formula	symmetry	functional	remark	result
monoclinic CoMoF7 (cobalt molybdenum fluoride)	P2_1	r2SCAN+U+rVV10	-	maximum atomic magnetic moment μ_max 2.65 μB; magnetisation μ0M 0.00 T; FM stabilisation energy against the most favourable competing order -1 meV per magnetic atom
CuVF4	P21/c	r2SCAN+U	-	maximum atomic magnetic moment μ_max 1.89 μB; magnetisation μ0M 0.33 T; absolute spin polarisation at the Fermi level 100 %; FM stabilisation energy against the most favourable competing order -20 meV per magnetic atom
orthorhombic Y3ScSi3 (yttrium scandium silicide)	Pmc2_1	r²SCAN	the magnetic order is undecided	maximum atomic magnetic moment μ_max 0.30 μB; magnetisation μ0M 0.10 T; absolute spin polarisation at the Fermi level 29 %
orthorhombic BeVS3 (beryllium vanadium sulfide)	C222_1	r2SCAN+rVV10	-	maximum atomic magnetic moment μ_max 1.04 μB; magnetisation μ0M 0.00 T; FM stabilisation energy against the most favourable competing order -22 meV per magnetic atom
tetragonal Mg2Ru2O7 (magnesium ruthenium oxide)	I4_122	r²SCAN	-	maximum atomic magnetic moment μ_max 1.25 μB; magnetisation μ0M 0.00 T; FM stabilisation energy against the most favourable competing order -166 meV per magnetic atom
cubic CoIrBe2 intermetallic	Fm-3m	r²SCAN	the magnetic order is undecided	maximum atomic magnetic moment μ_max 1.37 μB; magnetisation μ0M 0.00 T; absolute spin polarisation at the Fermi level 0.00 %; FM stabilisation energy against the most favourable competing order -39 meV per magnetic atom
hexagonal Ni2MnGeO6	P6_3/mcm	r2SCAN+U	-	maximum atomic magnetic moment μ_max 2.56 μB; magnetisation μ0M 0.00 T; FM stabilisation energy against the most favourable competing order -22 meV per magnetic atom
triclinic Al2Ti3O5 (aluminum titanium oxide)	P-1	r2SCAN+U	the magnetic order is undecided	maximum atomic magnetic moment μ_max 1.12 μB; magnetisation μ0M 0.13 T; absolute spin polarisation at the Fermi level 9 %
monoclinic InAlNbSe5 (indium aluminum niobium selenide)	C2/m	r2SCAN+rVV10	the magnetic order is undecided	maximum atomic magnetic moment μ_max 0.29 μB; magnetisation μ0M 0.00 T; absolute spin polarisation at the Fermi level 0.00 %; FM stabilisation energy against the most favourable competing order -2 meV per magnetic atom
tetragonal Co4Zn5 intermetallic	I4/mmm	r²SCAN	-	maximum atomic magnetic moment μ_max 1.89 μB; magnetisation μ0M 0.00 T; absolute spin polarisation at the Fermi level 0.00 %; FM stabilisation energy against the most favourable competing order -39 meV per magnetic atom
tetragonal Sr3O2 (strontium oxide)	P4/nmm	r²SCAN	the magnetic order is undecided	maximum atomic magnetic moment μ_max 0.10 μB; magnetisation μ0M 0.01 T; absolute spin polarisation at the Fermi level 37 %
triclinic NbP2Se6	P1	r2SCAN+rVV10	-	maximum atomic magnetic moment μ_max 0.62 μB; magnetisation μ0M 0.05 T; FM stabilisation energy against the most favourable competing order 2 meV per magnetic atom
trigonal LiFeAu2Al2 intermetallic	P-3m1	r²SCAN	-	maximum atomic magnetic moment μ_max 2.79 μB; magnetisation μ0M 0.00 T; absolute spin polarisation at the Fermi level 0.00 %; FM stabilisation energy against the most favourable competing order -9 meV per magnetic atom
orthorhombic Mn2SiTe4	Pccm	r2SCAN+rVV10	-	maximum atomic magnetic moment μ_max 4.23 μB; magnetisation μ0M 0.00 T; FM stabilisation energy against the most favourable competing order -306 meV per magnetic atom
rhombohedral TiCr3B8 (titanium chromium boride)	R3m	r²SCAN	-	maximum atomic magnetic moment μ_max 1.91 μB; magnetisation μ0M 0.00 T; absolute spin polarisation at the Fermi level 0.00 %; FM stabilisation energy against the most favourable competing order -16 meV per magnetic atom
cubic Mo2O3 (molybdenum oxide)	Ia-3	r2SCAN+U	-	maximum atomic magnetic moment μ_max 1.79 μB; magnetisation μ0M 0.00 T